Within B3LYP-D4/C-PCM with no outer waters, aqueous-phase [Mn(OH)2(H2O)3] (distorted trigonal bipyramidal, sextet) is found to have a bond length from Mn to hydroxide of 2.006 Å, a shortest bond length from Mn to water of 2.251 Å and a longest bond length from Mn to water of 2.327 Å.